MgFeGa (space group P4/nmm)
functional: r2SCAN meta-GGA
ε′(633 nm): -4.7
Im(ε) at 633 nm: 16

double perovskite tricalcium tungstate
functional: r2SCAN meta-GGA
K/G: 1.90
speed of longitudinal sound waves: 6.59 km/s
transverse elastic wave velocity v_t: 3.66 km/s
average speed of sound: 4.08 km/s
Debye temperature: 519 K
κ_ph,min: 1.4 W/(m K)

Hf₃InCN (space group P3̄m1)
functional: r2SCAN meta-GGA
absorptive part of the interband relative permittivity at 3 eV: 14
absorptive part of the interband relative permittivity at 5 eV: 7.8

D03 Ta₃W
functional: r2SCAN meta-GGA
g(E_F): 0.98 per eV per atom

K₃GeO₃(NH₂) (space group P1̄)
functional: GW (G0W0@r2SCAN)
calculated min. direct gap: 6.25 eV
Z factor at the valence band edge: 0.78
QP renormalization factor Z_CBM: 0.86
calculated band gap including spin-orbit coupling: 6.18 eV
calculated direct gap E_g,dir with spin-orbit coupling included: 6.25 eV

diboron tetrachloride (B₂Cl₄) (space group Pbca)
functional: r2SCAN+rVV10
E_f: -0.94 eV per atom

CsKNpF₆ (space group P3̄1c)
functional: r2SCAN+U
volume: 24.7 A^3/atom

Sr₃Ti₂VO₉ (space group C2/m)
functional: r2SCAN+U
EFG tensor eigenvalue V_zz for Ti: 2.05 ×10²¹ V/m²
quadrupole asymmetry parameter for titanium: 0.03
Ti NQCC (absolute value): 12.2 MHz
highest zero-field quadrupole resonance frequency of the Ti nuclei: 2.62 MHz
EFG tensor eigenvalue V_zz for V: 3.41 ×10²¹ V/m²
quadrupole asymmetry parameter for vanadium: 0.02